DFT results

AlN(10-10), with one NH2 on each top Al and one H on each top N, band of the symmetric N-H stretch of weakly hydrogen-bonded NH2 bonded to Al (6 modes per cell) at the reacting site before the step N-H* + HfCl4 → N-HfCl3* + HCl, 0.9 nm² cell by DFT-PBEsol (remark: not checked against measurements) => I_IR per cell (E ⊥ surface) 0.9 km/mol
monoclinic hafnium oxide (P21/c, monoclinic), gold hopping between interstitial positions, path: the lowest for long-range travel, charge +3 by DFT-HSE06 (remark: not checked against measurements) => diffusion barrier 4.07 eV
the aqueous cleavage of the Si-N bond of Si(NH2)3-NH2 (a cluster model of silicon nitride) by water (helped by HF), 3 further explicit waters, etchant at 1 mol/L, associative path by ωB97M-V/SMD//B3LYP-D4 (remark: this method missed its lab check) => free energy of the pre-reaction complex with respect to the isolated reactants at 25 °C 0.8 kJ mol⁻¹, Gibbs free energy of the first transition state (Si-O bond formation) relative to the separated reactants at 25 °C 19.4 kJ mol⁻¹, ΔG for forming the first intermediate, an adduct, from the separate reactants at 25 °C -8.6 kJ mol⁻¹, free energy of intermediate 2 (an adduct) with respect to the isolated reactants at 25 °C -5.6 kJ mol⁻¹, TS2 free energy vs. free reactants (2 H transfers, 25 °C) 8.6 kJ mol⁻¹, relative Gibbs energy of intermediate 3 (adduct, 25 °C, separated reactants = 0) -6.9 kJ mol⁻¹
a free-standing (100) film of 2 cation layers cut from body-centred tetragonal (P42/mnm) ZnO, indexed on a 5.5 × 5.5 × 3.3 Å cell, bare by r²SCAN+rVV10 (remark: not checked against measurements) => interlayer spacing between cation layers 1 and 2 (numbered from the surface, averaged over both faces) 2.447 Å
β-silicon nitride, aluminum–hydrogen defect pair (Al_Si–H_i), charge 0, C1 symmetry, local vibrational mode: the highest of 5, mainly a stretch of N-H by DFT-r2SCAN (remark: rough, as the stretch pulls hard on its neighbours) => harmonic vibrational frequency 2702 cm^-1, harmonic LVM frequency ω after D-for-H substitution at the defect 1978 cm^-1, harmonic LVM frequency for ¹⁵N instead of ¹⁴N at one nitrogen located 1.06 Å from the defect hydrogen 2696 cm^-1
CH2CC adsorbed on Al-terminated RuAl(100) precovered with 1.9 tmm per nm², 1.07 nm² cell, tmm: trimethylenemethane by rev-vdW-DF2 (remark: this method missed its lab check on clean surfaces) => formation energy w.r.t. CH4(g) + H2(g) 4.27 eV, adsorption energy penalty vs. the clean surface (positive = weaker binding) 0.05 eV
H at the coincidence interface of Ir(111) with N-terminated TiN(111), one solute atom per 1.02 nm², matched at 16:13 surface cells, rotated by 13.9°, TiN strained by 0.8% and 0.8% by DFT-r2SCAN (remark: not checked against measurements; an idealized interface, with no sites tried inside the TiN) => bulk-to-free-surface segregation energy of an interstitial solute, bulk Ir to TiN fracture surface (negative ⇒ segregation favoured) -2.29 eV
HF/SiO2(0001) (α-quartz, 4.9 molecules nm⁻² adsorbed on the clean siloxane-bridged surface), simulation cell with a 1.44 nm² cross-section parallel to the surface by HSE06//r²SCAN+rVV10 (remark: a rebuilt layer, which a real surface needn't reach) => highest occupied state of the slab's upper half relative to the vacuum level -9.57 eV, CBM of the slab's upper half vs. vacuum -1.48 eV
ordered Si0.5Ge0.5 (F-43m, cubic), Si knock-on, single 18.8 eV recoil event, 4 Ge nearest neighbours, 144-atom supercell at 0 K, initial velocity ~3° from [100] and 53° from the vector to one of those neighbours, aimed to miss the Ge atom 4.2 Å ahead by 1.8 Å by r²SCAN molecular dynamics => PKA kinetic energy at t = 3.99 fs 17.55 eV, PKA kinetic energy at t = 5.01 fs 16.91 eV, PKA kinetic energy at t = 8.22 fs 14.63 eV, PKA kinetic energy at t = 11.67 fs 12.56 eV, PKA kinetic energy at t = 16.65 fs 11.34 eV, PKA kinetic energy at t = 24.25 fs 11.50 eV
electron-induced fragmentation of a free SiH3(NC4H8) molecule into SiH3 + NC4H8⁺ + 2e⁻ with the ion in a rearranged structure, ligand: pyrrolidino by r²SCAN-D4//ωB97X-D3(BJ) (remark: not checked against measurements) => thermochemical onset at 0 K 8.79 eV
amorphous In-Zn mixed oxide with a molar In-to-Zn ratio of 1:3, Zn atom (bonded to 4 O; 3.51 Å from the defect) at interstitial H (charge -1; as H on metal; nearest metals Zn at 1.7 Å, Zn at 1.7 Å, Zn at 2.5 Å, Zn at 2.7 Å and Zn at 2.8 Å) by HSE06 on r²SCAN geometries (remark: such values missed their lab check; a learned potential made the glass; usually not the lowest form at this charge) => zinc-67 quadrupolar coupling C_Q -12.8 MHz
an O dangling bond (backed by two Al) with added H near the interface of amorphous Al2O3 on monolayer MoS2, 2.0 Å into the amorphous Al2O3 from interface 2 by HISS (remark: one site in one model; shallow levels aren't counted; a lower structure may be missing; a lower state of another sort isn't counted) => stable charge state q for all Fermi levels in the gap of the MoS2 monolayer 0.00 e
Hf(NMe2)4 adsorbed on amorphous InGaZnO4 with 6.9 OH per nm², non-dissociative adsorption, θ = 0.86 nm⁻² by RPBE-D3//r²SCAN+rVV10 (remark: not checked against measurements; one small patch, and a learned potential made the glass; the surface is metastable, as it has a lower form) => adsorption energy, negative when adsorption is favourable -2.35 eV
P at the coincidence interface of Ru(0001) with β-Si3N4(0001), substituting on the most open Ru site, one solute atom per 1.58 nm², matched at 25:3 surface cells, rotated by 30°, Si3N4 strained by 2.6% and 2.6% by DFT-r2SCAN (remark: not checked against measurements; an idealized interface, with no sites tried inside the Si3N4) => segregation energy ΔE_seg from a bulk Ru substitutional site (negative if bound) -1.41 eV
gas-phase dissociative electron attachment e⁻ + Co(CO)(NO)(SMe2) → Co(CO)(SMe2) + NO⁻ by ωB97M-V//ωB97X-D3(BJ) (remark: not checked against measurements; spin-contaminated) => thermochemical onset at 0 K 1.59 eV
the reaction Ti(CH2)(CH3)Cp2* → Ti(CH3)Cp2* + CH2* on Al-terminated Al3Ti(110) by rev-vdW-DF2 (remark: this method missed its lab check; no saddle was found on the path) => energy barrier of the proposed pathway from the adsorbed reactant 0.63 eV
H abstraction from NH3* forming NH2* and H* on Ru(0001) functionalized with 1.9 acac per nm², 1.59 nm² cell, acac: acetylacetonate by RPBE//rev-vdW-DF2 (remark: the barrier may be too high, as the path starts above the reactants' lowest state) => activation energy from the adsorbed reactant 1.80 eV, activation barrier for the back reaction starting from separately adsorbed products 1.26 eV
amorphous mixed oxide of indium, gallium and zinc in the atomic proportions 2:1:1, Ga atom (with a share of the trapped electrons; neighbours O at 1.86 and 1.90 Å; H at 1.99 Å; nearest metal Ga at 2.48 Å; 1.99 Å from the defect) at an O vacancy holding one H (charge -1; as H on metal; the missing O was bonded to 1 In, 1 Ga and 1 Zn; nearest metals Zn at 1.9 Å, In at 2.2 Å, Ga at 2.4 Å, Ga at 3.0 Å and Ga at 3.4 Å) by DFT-r2SCAN (remark: not checked against measurements; a learned potential made the glass; metals trap two of the electrons, and in HSE06 such forms are almost never as stable as charge +1; includes a lasting rearrangement of the glass; without the cell's charged background, about 0.2 eV higher per unit of positive charge; with the core hole its sign may differ) => ΔE_B(Ga 1s, initial state) with respect to the pristine-film Ga average 0.62 eV, initial-state contribution to the Ga 1s binding energy shift, referenced to the same atom with no defect present 0.45 eV
clean Ge(100)-p(2×2) with buckled dimers, C atom (in C2H5Zn; bonded to 2 H, C and Zn) of reacted ZnEt2 (split into C2H5Zn (on Ge) and C2H5 (on Ge)), coverage 0.78 × 10¹⁴ cm⁻² by r²SCAN+rVV10 (remark: other products may be lower) => minimum C–H bond length 1.09 Å, length of the longest carbon–hydrogen bond 1.10 Å, bond length d(C-C) 1.53 Å, C–Zn bond length 1.94 Å, height h above the top non-H atom of the adsorbate-free slab 2.9 Å
P-4m2 phase of Si3Ge with arsenic substituted for 0.694% of its silicon atoms (2.5×10²⁰ dopants per cm³), ordered alloy, periodic array of neutral dopants, site beside 2 Si and 2 Ge, at the undoped r2SCAN lattice, site symmetry mm2, no spin-orbit coupling by DFT-r2SCAN (remark: not checked against measurements; another form is close in energy, and other methods may prefer it) => folding-corrected band slope dE/dk at the Fermi surface relative to the undoped band's 1, Fermi-surface spectral weight of the unfolded band 98 %, relative As weight in the band's Fermi-surface states 1.2 %, replaced-atom character of the undoped band at the Fermi surface 0.5 %
graphite(0001), one impact of a neutral 48 eV Ar atom, incident along the normal, on a line that passes 0.70 Å from C at the top and 0.72 Å from C at the top, slab at 0 K, at the moment of the greatest force on the projectile by r²SCAN molecular dynamics (remark: one trajectory, not a mean) => force F exerted on the projectile 36.3 eV/Å, projectile distance to the closest carbon atom 1.46 Å, projectile depth d below the host's uppermost atom (d < 0 above it) -1.00 Å, projectile kinetic energy 21.27 eV
amorphous mixed oxide of indium, gallium and zinc in the atomic proportions 1:1:4, O atom (bonded to 1 Ga and 3 Zn at 1.91 to 2.13 Å), quenched sample no. 4, free of defects by DFT-r2SCAN (remark: such values missed their lab check; a learned potential made the glass) => ¹⁷O NMR quadrupolar coupling parameter C_Q 3.04 MHz, quadrupolar asymmetry 0.05
m-zirconia, arsenic at the zirconium position (AsZr), charge state -1, free-carrier scattering neglected, defect concentration 1 × 10²⁰ cm⁻³, directionally averaged by r²SCAN + T-matrix and Boltzmann transport (remark: this method missed its lab check on dopants that give free carriers; the host's anharmonic force constants fit less well than usual) => phonon thermal conductivity at 300 K with the defect's mass mismatch but unchanged force constants 10.7 W/m·K
Hdmap adsorbed on Al-terminated θ-CuAl2(001), Hdmap: 1-dimethylamino-2-propanol by rev-vdW-DF2 (remark: this method missed its lab check on binding energies) => ΔG of adsorption at 200 °C and a pressure of 10 Pa, harmonic adsorbate model 0.19 eV, ΔG of adsorption at 300 °C and a pressure of 10 Pa, harmonic adsorbate model 0.49 eV, ΔG of adsorption at 400 °C and a pressure of 10 Pa, harmonic adsorbate model 0.78 eV
HF attack on a SiF3-OSiF3 cluster representing SiO2 with Si–O bond rupture in aqueous medium, 3 added explicit waters, c(etchant) = 1 mol/L, along the associative path by LC-ωPBE-D3(BJ)/SMD//B3LYP-D4 (remark: this method missed its lab check; no saddle was found, so a constrained structure stands in for it) => relative Gibbs energy of TS3 (Si-O scission and H transfer, 25 °C, separated reactants = 0) 6.4 kJ mol⁻¹
dissociative electron capture by gaseous As(NCO)3 to form the As(NCO)2⁻ anion and neutral NCO by B2GP-PLYP-D3(BJ)//ωB97X-D3(BJ) (remark: not checked against measurements) => thermochemical onset at 0 K 1.45 eV
silver (Fm-3m, cubic), Zr substituting for Ag at an intrinsic stacking fault (ISF) on (111) by r²SCAN (VASP) (remark: not checked against measurements) => ΔE_seg (site adjacent to the fault plane, nearest position, negative = segregation favored) 0.032 eV, E_seg at the most stable site near the fault, negative for binding 0.006 eV
amorphous In-Ga-Zn oxide (In:Ga:Zn = 1:3:2), Zn atom (bonded to 4 O; 3.82 Å from the defect) at an O vacancy holding two H (charge 0; as two H on metals; the missing O was bonded to 2 In and 1 Ga; nearest metals In at 1.8 Å, Ga at 1.8 Å, In at 2.3 Å, Ga at 3.1 Å and Ga at 3.2 Å) by HSE06 on r²SCAN geometries (remark: such values missed their lab check; a learned potential made the glass) => zinc-67 quadrupolar coupling C_Q 22.3 MHz
C diffusion along the coincidence interface of Rh(111) with Al-terminated α-Al2O3(0001), matched at 3:1 surface cells, rotated by 30°, Al2O3 strained by -2.2% and -2.2% by RPBE (remark: the same calculation in r2SCAN missed its lab check; an idealized interface; the cell's two interfaces act on each other across the thin layer) => diffusion activation energy along [-101], including any defect formation 1.22 eV, diffusion activation energy along [1-21], including any defect formation 1.22 eV, activation energy difference relative to bulk diffusion, along the easiest direction -0.32 eV, segregation-corrected activation energy difference, Q_gb + E_seg − Q_bulk (easiest direction) -0.19 eV
TaP (I41md), free-standing 1.71 nm thick (001) film, 12 atomic layers, unlike faces with the top one Ta-terminated, 300 K, current along the more conductive in-plane <100> axis by DFT-r2SCAN (remark: not checked against measurements; magnetic here, unlike the bulk, perhaps spuriously; functionals differ widely on its moments) => ballistic conductance per unit width 7.19 G₀/nm, specific ballistic conductance G_b/A 0.326 ×10¹⁵ S/m², per-area ballistic conductance ratio (G/A)/(G/A)_bulk 6.38, fraction of bulk conductivity at the same constant scattering time 4.63, majority-spin ballistic conductance fraction G_maj/(G_maj + G_min) 45 %
CCHCHCHC adsorbed on the O-precovered (8.5 nm⁻²), Al/Ni-terminated NiAl(110) surface, 0.94 nm² of surface per periodic cell by rev-vdW-DF2 (remark: this method missed its lab check on clean surfaces; the layer rearranges into a higher form than its reference, and a lower one may exist) => formation energy w.r.t. CH4(g) + H2(g) 6.96 eV, adsorption energy penalty vs. the clean surface (positive = weaker binding) 0.61 eV
the gas-phase ion-pair formation e⁻ + MoCl4(NEtMe) → MoCl3(NEtMe)⁺ + Cl⁻ + e⁻ by ωB97M-V//ωB97X-D3(BJ) (remark: not checked against measurements) => thermochemical onset at 0 K 6.21 eV